According to PET-MAD-S 1.6 (machine-learned potential), monoclinic Cs₃Rb₃H₃BrCl₂ (Cm) has a transverse wave speed cT in a polycrystalline solid of 1.487 km s⁻¹ and a Debye temperature (elastic) of 149.6 K. According to MACE-MPA-0 (machine-learned potential), KRbAl2O4 (I-4) has a transverse wave speed cT in a polycrystalline solid of 3.116 km s⁻¹ and a Debye temperature (elastic) of 414.8 K.